CaRhPtGa2 (P4/nmm), (100) face, 8.5 Å thick layer by r2SCAN+rVV10 => electronic density of states near the Fermi level (within about 0.2 eV) 0.393 states/eV per atom
Ag3Zn3Ga2 (C2/m), (010) face, 5.1 Å thick layer by LDA => electronic density of states near the Fermi level (within about 0.2 eV) 0.313 states/eV per atom
TaRu (Cmmm), (110) face, 9.0 Å thick layer by r²SCAN => electronic density of states near the Fermi level (within about 0.2 eV) 0.526 states/eV per atom
Pd8InAl2 (C2/m), (100) face, 6.4 Å thick layer by HSE12 => electronic density of states near the Fermi level (within about 0.2 eV) 0.294 states/eV per atom
Ru3Ir (P-6m2) by PBEsol => electronic density of states near the Fermi level (within about 0.2 eV) 0.749 states/eV per atom, ⟨vF⟩ 6.176 10⁵ m/s
SrAu2Ga2Sn (P-3m1) by v2-sregTM => electronic density of states near the Fermi level (within about 0.2 eV) 0.366 states/eV per atom
PtNiO2, (11-20) film, about 7 Å thick (on the ordered crystal's own axes), with Cr for the outermost Ni by PBEsol => electronic density of states near the Fermi level (within about 0.2 eV) 0.412 states/eV per atom, DOS spin polarization near EF 55.43 %
HfZrAg2, (110) film, about 7 Å thick, with Nb for the outermost Zr by HSE06 => electronic density of states near the Fermi level (within about 0.2 eV) 0.481 states/eV per atom
Zr2Ni4GaSb (P-3m1), (10-10) face, 10.7 Å thick layer by HSE03+SOC => electronic density of states near the Fermi level (within about 0.2 eV) 0.525 states/eV per atom
Ti6CoCu (I4/mmm), (100) face, 4.2 Å thick layer by N12 => electronic density of states near the Fermi level (within about 0.2 eV) 1.404 states/eV per atom
Ag2GaAl6 (C2/m), (100) face, 12.7 Å thick layer by HSE06 => electronic density of states near the Fermi level (within about 0.2 eV) 0.382 states/eV per atom
MgAgCu2 (I-4m2), (100) face, 3.8 Å thick layer by LDA => electronic density of states near the Fermi level (within about 0.2 eV) 0.402 states/eV per atom
Mg2Sc2Pt3 (R-3m), (11-20) face, 9.1 Å thick layer by PBEsol => electronic density of states near the Fermi level (within about 0.2 eV) 0.539 states/eV per atom
Ti4NbGe3 (I4/mcm), (101) face, 11.3 Å thick layer by HSE06 => electronic density of states near the Fermi level (within about 0.2 eV) 0.527 states/eV per atom
Ti3Te (Pm-3m), (111) face, 7.1 Å thick layer by r²SCAN => electronic density of states near the Fermi level (within about 0.2 eV) 1.453 states/eV per atom
BaSr2FeO5 (Immm), (010) face, 8.8 Å thick layer by HSE06 => electronic density of states near the Fermi level (within about 0.2 eV) 0.045 states/eV per atom, DOS spin polarization near EF -23.47 %, maximum site-projected spin moment 4.014 μB